Computed values

tetragonal CuIrY2 (No. 123), 193Ir Mössbauer spectroscopy by r²SCAN → iridium quadrupole splitting Δ 0.13 mm/s, principal EFG component V_zz at the Ir site 0.81 ×10²¹ V/m², Ir-site field-gradient asymmetry parameter 0.00